Simulation summary

Cu (111), bare, methoxo(methyl)bis(methylcyclopentadienyl)hafnium adsorbed on a full inhibitor layer of butylphosphonic acid (bound by BuPO3H2 → PC4H10O3* + ½ H2; 5.4 per nm²), 1.48 nm² slab cell, gas phase at 10 Pa by transition-state theory on rev-vdW-DF2//r²SCAN+rVV10 (remark: not checked against measurements; with estimated vibrations) => log10 of the equilibrium fractional coverage by the intact molecule at 250 °C, ignoring reactions -11.0
non-crystalline Si<sub>3</sub>N<sub>4</sub> with 4.3 surface NH<sub>2</sub> and 4.3 surface NH per square nanometer, TiI4 adsorbed, 1.16 nm² slab cell, gas phase at 10 Pa by transition-state theory on ωB97M-V//r²SCAN+rVV10 (remark: not checked against measurements; one patch of a glass that a learned potential made; the slab has a lower form) => log10 of the equilibrium fractional coverage by the intact molecule at 250 °C, ignoring reactions -0.5
amorphous Al2O3 with 7.2 OH per nm², WF6 adsorbed, 1.11 nm² cell, gas at 10 Pa by transition-state theory on optB88-vdW//r²SCAN+rVV10 (remark: not checked against measurements; includes a surface proton's move; one patch of a glass that a learned potential made; the slab has a lower form) => log10 of the equilibrium fractional coverage by the intact molecule at 250 °C, ignoring reactions -0.2
a-SiO<sub>2</sub> with a surface OH coverage of 4.1 per nm², (cyclopentadienyl)tris(dimethylamido)hafnium adsorbed on a full inhibitor layer of 2,2,6,6-tetramethyl-3,5-heptanedione (enol) (bound by Hthd + OH* → C11H19O2* + H2O; 1.4 per nm²), less one molecule per cell,, 1.45 nm² slab cell, gas phase at 10 Pa by transition-state theory on r²SCAN+rVV10 (remark: not checked against measurements; one patch of a glass that a learned potential made; the slab has a lower form; with estimated vibrations) => log10 of the equilibrium fractional coverage by the intact molecule at 250 °C, ignoring reactions -6.0
Ru (0001), bare, tricarbonyl(trimethylenemethane)ruthenium adsorbed on a full inhibitor layer of trimethylamine (bound by NMe3 → C3H8N* + ½ H2; 3.2 per nm²), 1.57 nm² slab cell, gas phase at 10 Pa by transition-state theory on r²SCAN+rVV10 (remark: not checked against measurements; it binds more strongly between the inhibitors; rates may be too high at low temperature; with estimated vibrations) => log10 of the equilibrium fractional coverage by the intact molecule at 250 °C, ignoring reactions -7.8
AlN(0001) slab in which three of every four top aluminum atoms carry NH<sub>2</sub> and the fourth carries NH<sub>3</sub>, bis(cyclopentadienyl)dimethylhafnium adsorbed, 1.00 nm² slab cell, gas phase at 10 Pa by transition-state theory on r²SCAN+rVV10 (remark: not checked against measurements; the polar slab has an unscreened field) => log10 of the equilibrium fractional coverage by the intact molecule at 250 °C, ignoring reactions -7.6
a-HfO<sub>2</sub> with a surface OH coverage of 6.7 per nm², dichlorobis(cyclopentadienyl)hafnium adsorbed on a full inhibitor layer of butanethiol (bound by BuSH + OH* → C4H9S* + H2O; 3.3 per nm²), 1.19 nm² slab cell, gas phase at 10 Pa by transition-state theory on rev-vdW-DF2//r²SCAN+rVV10 (remark: not checked against measurements; one patch of a glass that a learned potential made; with estimated vibrations) => log10 of the equilibrium fractional coverage by the intact molecule at 250 °C, ignoring reactions -7.5
Co (0001), bare, Mo(C6H6)2 adsorbed, 0.84 nm² slab cell, gas phase at 10 Pa by transition-state theory on optB88-vdW//r²SCAN+rVV10 (remark: not checked against measurements; a structure isn't fully relaxed; crowded by its periodic images; the adsorbed molecule has a nearly broken bond) => log10 of the equilibrium fractional coverage by the intact molecule at 250 °C, ignoring reactions 0.0